Computed values

CoPdAs in P-62m | DFT (r2SCAN) | shear modulus: 61 GPa | Young's modulus: 165 GPa
W2FeB2 in P4/mbm | DFT (r2SCAN) | shear modulus: 198 GPa | Young's modulus: 492 GPa
D023 TiAl3 in I4/mmm | DFT (PBE) | shear modulus: 84 GPa | Young's modulus: 199 GPa [experiment: TiAl3 (tI8, I4/mmm): shear modulus = 93 GPa (polycrystal, average of single-crystal constants), Young's modulus = 215.7 GPa (polycrystal, average of single-crystal constants)]
Ag3BO3 in R-3c | r2SCAN+rVV10 | shear modulus: 11 GPa | Young's modulus: 32 GPa
Rb3Au3Sb2 in R-3m | r2SCAN+rVV10 | shear modulus: 10 GPa | Young's modulus: 25 GPa
ScTiNbB6 in P-6m2 | DFT (r2SCAN) | shear modulus: 253 GPa | Young's modulus: 568 GPa
Tm3Mg4Ag2 in P-62m | DFT (PBE) | shear modulus: 17 GPa | Young's modulus: 47 GPa
ErNiAl4 in Cmcm | DFT (r2SCAN) | shear modulus: 67.5 GPa | Young's modulus: 166 GPa